BaGeF6 [R-3m]
functional: PBEsol+D3(BJ)
remark: doubtful: it includes the strain energy of another functional's geometry
formation energy: -3.14 eV/atom

WZrSi2 [P2_1/m]
functional: DFT (r2SCAN)
electron-phonon coupling constant λ: 0.556
electrons' mean free path at 300 K: 5.890 nm

Sr2ScNbO6 [C2/m]
functional: DFT (r2SCAN)
lattice constant a: 9.851 Å
lattice constant b: 5.699 Å
lattice constant c: 5.731 Å
density: 5.184 g/cm³
mean distance to the nearest neighbour: 2.105 Å
β of the conventional cell: 125.5 °

YCoNi3Sn [P2/m]
functional: PET-OMat-S (machine-learned potential)
transverse speed of sound in a polycrystal: 2.752 km/s
elastic Debye temperature: 369.7 K

La2PtGe3 [Imm2], on the lattice of La2PtSi3
functional: PET-OMAD-S (machine-learned potential)
remark: without LO-TO splitting
highest zone-center phonon frequency: 291 cm-1

ZrAuIn2 [P4/mmm]
functional: MACE-MPA-0 (machine-learned potential)
bulk modulus: 97 GPa

PbPtS2Se2 [Imm2]
functional: DFT (PBEsol)
density of states within about 0.4 eV of the Fermi level: 0.214 states/eV per atom
shear modulus (Hill average): 17.89 GPa
Young's modulus (Hill average): 45.17 GPa
Poisson's ratio (Hill average): 0.263
longitudinal speed of sound in a polycrystal: 2.836 km/s
transverse speed of sound in a polycrystal: 1.609 km/s

ZnMoS4 [P2/c]
functional: hybrid DFT (HSE06)
calculated band gap: 0.00 eV

Mo2SSe2Te [R3m], -1.2% biaxial strain in the (0001) plane
functional: r2SCAN+D3(BJ)
energy relative to the unstrained cell: 4.201 meV/atom
mean in-plane stress, positive in tension: -2.744 GPa

Au3SF2 [Immm], +0.8% uniaxial strain along [100]
functional: HSE06+D3(BJ)
volume: 16.5 Å³/atom

Zn2Hg2SSe3 [P3m1]
functional: hybrid DFT (HSE06)
calculated band gap: 0.79 eV

BeS (beryllium sulphide) [P-3m1]
functional: HSE06+D3
lowest optical phonon at the zone centre (negative if imaginary): 171.8 cm⁻¹

SrBiO3 [R-3]
functional: PBEsol+D3(BJ)
formation energy: -1.99 eV/atom

Cu2Al2Te2SeS [P1]
functional: HISS
hole mass (harmonic mean over directions): 0.405 m_e
highest zone-centre vibration of the computed cell: 411.2 cm⁻¹
energy of mixing from Cu2Al2SeS3 and Cu2Al2Te3Se in the C2 structure: 21.03 meV/atom

MgAgGaTe3 [Cm]
functional: DFT (PBEsol)
shear modulus (Hill average): 13.76 GPa
Young's modulus (Hill average): 37.31 GPa
Poisson's ratio (Hill average): 0.356
longitudinal speed of sound in a polycrystal: 3.438 km/s
transverse speed of sound in a polycrystal: 1.626 km/s

AgCu2AsTe4 [I-42m]
functional: r2SCAN+SOC
density of states within about 0.2 eV of the Fermi level: 0.196 states/eV per atom